A nitrogen–nitrogen defect pair (NO–NO) in Si2N2O (Cmc21, No. 36) (charge -1, spin 1/2, about Cs symmetry, nucleus: N with 2 Si at 1.70 Å, part of the defect and with the most spin) was studied in DD-PBE0 on HSE06 geometries (remark: this charge is never the stable one), where its isotropic part of the nitrogen-14 hyperfine tensor equals 27.1 MHz, its ¹⁴N anisotropic hyperfine constant b (A∥ = a + 2b) equals 38.7 MHz, its CQ(¹⁴N) equals 5.56 MHz and its net spin within the atom's Voronoi cell equals 0.843 electrons.
Within harmonic transition-state theory on optB88-vdW//rev-vdW-DF2, the reaction Al(acac)I* → AlI* + acac* on Al/Cu-terminated η2-CuAl(001) (axes b < c < a) (acac: acetylacetonate) (remark: the same calculation in rev-vdW-DF2 missed its lab check on barriers) is found to have a base-10 logarithm of the forward reaction rate constant in s⁻¹ at 200 °C of -2.4, a base-10 logarithm of the forward reaction rate constant in s⁻¹ at 300 °C of 0.7, a base-10 logarithm of the forward reaction rate constant in s⁻¹ at 400 °C of 2.9 and a log10 of the reverse rate constant in s⁻¹ at 300 °C, per site at unit coverages of 7.3.
Within TASK, substitutional Mg on the Ga site near the interface of Al2O3 on Al0.25Ga0.75N(0001) (3.5 Å into the Al0.25Ga0.75N from interface 1, the Ga face, (0001), of Al0.25Ga0.75N against Al2O3) (remark: one site in one model; shallow levels aren't counted) is found to have a stable charge state at the VBM of Al0.25Ga0.75N of 0.00 e and a stable charge state at the CBM of Al0.25Ga0.75N of -1 e.
Within RPBE-D3//r2SCAN+rVV10, Ta(NMe2)5 adsorbed on bare β-Si3N4(0001) (coverage 0.67 per nm², intact) (remark: not checked against measurements; the surface is metastable, as it has a lower form; at best metastable, as a reacted form is lower in r2SCAN+rVV10) is found to have a binding energy to the surface (negative if bound) of -3.23 eV.
A boron–vacancy defect pair (BN–VN) in h-BN (at the measured lattice, charge 0, spin 1/2, about Cs symmetry, nucleus: B with 2 N at 1.43 to 1.46 Å, 3.56 Å from the atom with the most spin) was studied in DD-PBE0 on HSE06 geometries, where its a_iso(¹¹B) equals -7.35 MHz, its dipolar hyperfine coupling T of ¹¹B (A∥ = a_iso + 2T) equals 1.11 MHz, its nuclear quadrupole coupling constant of ¹¹B equals 3.62 MHz and its net spin within the atom's Voronoi cell equals 0.018 electrons.
one hafnium atom on free-standing monolayer 1H-TaS2 with oxygen in place of one sulfur of the upper face (where it lands from above) was studied in rev-vdW-DF2 (remark: the same calculation in r2SCAN+rVV10 missed its lab check), where its z (mid-plane of the sheet = 0) equals 2.25 angstrom.
Within r2SCAN + Boltzmann transport, Ta (Im-3m) is found to have an electron-phonon resistivity ρe-ph at T = 295 K of 13.9 uOhm cm and an electron-phonon resistivity ρe-ph at T = 373 K of 17.8 uOhm cm.
Within rev-vdW-DF2//r2SCAN+rVV10, the etch step (*Si)(*SiH)2Si(CH3) + HCl(g) → (*Si)(*SiH)SiCl(CH3) + *SiH2 (HCl breaking the Si-Si chain bond) on Si(110):H (1 H per top Si) (1.25 nm² cell) (remark: r2SCAN+rVV10 missed its lab check on barriers) is found to have an activation energy Ea with respect to the adsorbed reactant state of 1.70 eV, a saddle-point energy relative to the separated-reactant asymptote of 1.53 eV, a reverse barrier of 0.35 eV and an overall energy barrier (largest rise from any state to a later one) of 1.70 eV.
Within r2SCAN molecular dynamics, the recoil ejection of O from the surface of Ru(0001), with a quarter layer of O in hcp hollows (2×2) (kick 50° from the outward normal at a random open azimuth to the O atom, which has 3 O-Ru bonds to the surface and is outermost, 1.01 nm² cell at 0 K, one trajectory after a recoil of 13.49 eV) is found to have a peak retarding force on the recoiling oxygen atom of 4.36 eV/Å, an outward z-displacement of O at max. force of 0.87 angstrom, an off-normal flight angle at the point of O escape of 76 degrees, a kinetic energy of the outgoing oxygen atom transverse to the surface normal as it comes free of 7.07 eV, a slab kinetic energy as the O atom clears the surface of 0.16 eV and a maximum substrate atom displacement at the moment of O escape of 0.14 angstrom.
wurtzite ZnO with Cd on 8.33% of the cation sites ((0001) film at -2% biaxial strain, one quasi-random Zn44Cd4O48 cell) was studied in r2SCAN (remark: not checked against measurements), where its longitudinal sound velocity v33^D equals 6.63 km s⁻¹.
the iron interstitial (Fe_i) in the vicinity of the Si(001)–SiO2 interface (structural model 2) (1.5 Å into the Si from interface 1, bonded to 4 O at charge +2, bonded to 6 Si at charge -2) was studied in HSE06 (remark: one site in one model; shallow levels aren't counted; includes a wider rearrangement of the stack; the defect moves or rebonds away from this site; a charge may be bound only by the small cell; its depth differs with its charge), where its charge state of lowest formation energy with EF at the silicon valence band edge equals 2 e and its q(EF = EC), Si equals 0.00 e.
a N adatom on Rh(110) was studied in PBEsol (remark: the same calculation in r2SCAN+rVV10 missed its lab check on barriers), where its lowest-barrier direction's hop activation energy equals 0.544 eV.
Within ωB97X-D3(BJ), an intermediate of the gas-phase ligand exchange Ni(CH3)Cl + Al(CH3)3 → Ni(CH3)2 + Al(CH3)2Cl (triplet, with both the old and the new bonds) is found to have a nickel–chlorine distance for the bond that the reaction cleaves of 2.39 angstrom, a Mayer bond order of the reaction's scissile Ni–Cl bond of 0.46, an aluminum–carbon distance for the bond that the reaction cleaves of 2.03 angstrom, a Mayer bond order of the reaction's scissile Al–C bond of 0.78, a Ni–C distance (bond formed in the reaction) of 2.32 angstrom and a Mayer bond index of the Ni-C bond that the reaction creates of 0.35.
Ti on Zr's site next to a vacancy of O in monoclinic ZrO2 (P21/c) (in its lowest form at each charge) was studied in HSE06 (remark: not checked against measurements), where its relaxation volume ΔV_rel of the 0 charge state equals -4.1 Å^3.
Within r2SCAN, a cadmium atom occupying a nitrogen lattice site (Cd_N) in V2N (P-31m, No. 162) (the lowest of the inequivalent sites, rich limits set by the pure elements or spontaneous vacancies, ignoring other compounds) (remark: not checked against measurements) is found to have a solution energy of Cd under V-rich conditions, relative to bulk Cd of 6.31 eV and a solution energy of Cd under N-rich conditions, relative to bulk Cd of 9.60 eV.
Within DD-PBE0 on HSE06 geometries, an yttrium–vacancy defect pair (YLa–VO) in A-type La2O3 (charge -1, spin 1/2, on the O site with 6 La at a mean 2.73 Å, about C1 symmetry, nucleus: La with 7 O at 2.31 to 2.77 Å, 3.96 Å from the atom with the most spin) (remark: this charge is never the stable one; the defect's images may have set the spin's place; the isotropic part lacks core polarization) is found to have an isotropic part of the ¹³⁹La hyperfine tensor of 14.7 MHz and an anisotropic HF constant b of ¹³⁹La (defined by A∥ = a + 2b) of 0.30 MHz.
Within HSE06 on r2SCAN geometries, MgZnO2 in space group Pmc2₁ doped to 2.6×10²¹ cm⁻³ with Ga on the Mg sublattice (12.5% of sites) (ordered alloy, periodic array of neutral dopants, at the undoped r2SCAN lattice, no spin-orbit coupling) (remark: not checked against measurements) is found to have a height of the Fermi level above the conduction band bottom in the undoped crystal with the same free-electron density and a uniform neutralising background of 1.692 eV.
the reactant complex of the gas-phase ligand exchange NbH3Cp2 + Al(CH3)3 → NbH3(CH3)Cp + Al(CH3)2Cp (singlet) was studied in r2SCAN-D4//ωB97X-D3(BJ) (remark: not checked against measurements), where its enthalpy at 298 K with respect to the infinitely separated reactants equals -68.3 kJ mol⁻¹.
the F_O defect in a-In-Ga-Zn-O with a cation ratio of In:Ga:Zn = 3:1:1 (mean over sites) was studied in HSE06 + transition-state theory with r2SCAN prefactors (remark: a learned potential made the glass; not checked against measurements; a lower hop is often missed; one hop doesn't show how mobile it is), where its log10 of the F hopping rate in s⁻¹ over the lowest barrier, charge state +1, at 100 °C equals -6.5, its log10 of the F hopping rate in s⁻¹ over the lowest barrier, charge state +1, at 250 °C equals -1.0 and its log10 of the F hopping rate in s⁻¹ over the lowest barrier, charge state +1, at 400 °C equals 2.1.
A Ga atom (bonded to 5 O; 2.82 Å from the defect) at an O vacancy with one H 2.7 Å away (charge -1; as H on metal; the missing O was bonded to 2 In and 2 Zn; the metals nearest to the vacant site are In at 1.7 Å, Zn at 1.9 Å, In at 2.0 Å, Zn at 2.7 Å and Ga at 3.6 Å) in amorphous multicomponent oxide with In, Ga and Zn cations in a mole ratio of 5:1:6 was studied in HSE06 on r2SCAN geometries (remark: such values missed their lab check; a learned potential made the glass; it may ionize in a larger cell; metals trap two of the electrons, and in HSE06 such forms are almost never as stable as charge +1), where its ⁷¹Ga quadrupole coupling constant (C_Q) equals 11.1 MHz.
Within r2SCAN+rVV10, wurtzite Al0.75Sc0.25N with P on 4.17% of the anion sites (stress-free, one quasi-random Al36Sc12P2N46 cell, uniform polarization reversal through the layered hexagonal structure) (remark: this method missed its lab check; real films switch at far lower fields) is found to have an intrinsic switching field from the maximum slope of the energy path, forward of 22.3 MV/cm and an intrinsic coercive field from max. dE/dP along the path, backward switching of 19.6 MV/cm.
A beryllium–zinc defect pair (BeAl–ZnAl) in w-AlN (charge -1, spin 1/2, about Cs symmetry, nucleus: N with 3 Al at 1.85 to 1.86 Å and 1 Zn at 1.96 Å, 3.32 Å from the atom with the most spin) was studied in DD-PBE0 on HSE06 geometries, where its isotropic part of the nitrogen-14 hyperfine tensor equals 1.25 MHz, its ¹⁴N anisotropic hyperfine constant b (A∥ = a + 2b) equals 1.96 MHz, its CQ(¹⁴N) equals 0.84 MHz and its net spin within the atom's Voronoi cell equals 0.035 electrons.
The band of the O-H stretch of hydrogen-bonded OH bonded to Si (the lower in wavenumber of 2 such; one mode per cell) at the reacting site after the step Hf-O-H* + ZnEt2 → Hf-O-ZnEt* + C2H6 (earlier: HfCl4 binds at O-H and loses Cl as HCl, then H2O replaces the grafted group's Cl with OH, releasing HCl (three times)) on (101) surface of α-cristobalite SiO2 with 4.9 Q³ silanols/nm² (1.6 nm² cell) was studied in rev-vdW-DF2 (remark: not checked against measurements; the product may have lower forms), where its absolute IR intensity A per cell (E-field perpendicular to the surface) equals 330 km/mol.
An In atom (with a share of the trapped electrons; neighbours O at 2.14, 2.22, 2.23 and 2.31 Å; nearest metal Ga at 2.74 Å; 2.18 Å from the defect) at an O vacancy (charge 0; the missing O was bonded to 1 In and 2 Ga; nearest metals Ga at 1.6 Å, Ga at 2.1 Å, In at 2.2 Å, Ga at 3.0 Å and Ga at 3.3 Å) in amorphous In-Ga oxide (In:Ga = 1:5) was studied in r2SCAN ΔSCF (remark: not checked against measurements; a learned potential made the glass), where its ΔEB(In 3d) with respect to the pristine-film In average equals -0.24 eV.